Random substitution of nitrogen by hydrogen in dimolybdenum nitride (I4$_{1}$/amd, #141) (3.1 defects per 100 lattice sites, i.e. 9% of the N sublattice) was studied in r2SCAN on PBEsol geometries (remark: the perfect host distorts too; even the perfect host changes shape in PBEsol, so it may not keep this structure), where its rough share of the projected density of states at the Fermi level (on Mo) equals 96 %, its rough share of the projected density of states at the Fermi level (on N) equals 4 % and its rough share of the projected density of states at the Fermi level (on H) equals 0.0 %.
An O atom (bonded to 1 In and 3 Zn at 1.95 to 2.22 Å) in amorphous oxide with a metal composition of In:Ga:Zn = 2:1:2 (defect-free quenched configuration #3) was studied in LAK on r2SCAN geometries (remark: such values missed their lab check; a learned potential made the glass), where its quadrupole coupling C_Q of ¹⁷O equals -3.47 MHz.